First-principles data

| Formula | Space group | Theory | Result |
|---|---|---|---|
| NbRu | P4/mmm | r2SCAN meta-GGA | principal component of the electric field gradient at the niobium site -0.32 ×10²¹ V/m²; EFG asymmetry parameter η at the Nb site 0.00; modulus of the niobium nuclear quadrupole coupling e²Qq/h 2.44 MHz; highest nuclear quadrupole resonance frequency of niobium 0.407 MHz; principal component of the electric field gradient at the ruthenium site -3.87 ×10²¹ V/m²; EFG asymmetry parameter η at the Ru site 0.00 |
| RhF3 | Pnma | r2SCAN meta-GGA | closest Rh–F contact distance 1.98 angstrom |
| orthorhombic Ti$_{6}$IrZn intermetallic | Amm2 | r2SCAN meta-GGA | avg. Bader charge (Ti) 0.71 e; avg. Bader charge (Ir) -2.90 e; avg. Bader charge (Zn) -1.36 e |
| triclinic C$_{18}$H$_{16}$FNO$_{2}$S$_{2}$ | P$\bar{1}$ | r2SCAN+rVV10 | E_above_hull 216 meV per atom; cohesive energy 4.99 eV per atom; density 1.52 g/cm^3 |
| La2AmO5 | C2/c | r2SCAN shifted to the HSE06 gap | n(589 nm) at 36° from c 2.07; refractive index n$_{b}$ at 589 nm 2.10; real part of the refractive index at 589 nm with the electric field 16° off the a axis 2.14 |
| tetragonal thorium chloride (ThCl$_{4}$) | I4$_{1}$/a | r2SCAN+rVV10 | ΔE(VB1–VB2) 0.25 eV |
| monoclinic iron indium chromium fluoride (FeInCrF$_{6}$) | C2 | r2SCAN+U shifted to the HSE06 gap | refractive index along the c axis at 589 nm 1.68; refractive index at 589 nm for light polarized along a 1.69; refractive index n$_{b}$ at 589 nm 1.70 |
| orthorhombic cesium sodium vanadium selenide (CsNaVSe$_{3}$) | Cmcm | r2SCAN+rVV10 | magnetisation μ$_{0M}$ 0.067 T |